We ran r²SCAN+rVV10 on KCaRuCl₆ in P3̄1c, no. 163 and found that its nearest neighbours (Ru–Cl) is 2.38 Å, its nearest neighbours (Ca–Cl) is 2.72 Å and its nearest neighbours (K–Cl) is 3.06 Å.

We ran r²SCAN on Sc6SbTe2 in Pnma and found that its field gradient Vzz (Sb) is -7.85 ×10²¹ V/m², its field gradient's asymmetry (Sb) is 0.58, its quadrupole coupling size (Sb) is 103 MHz and its highest NQR line (Sb) is 29.2 MHz.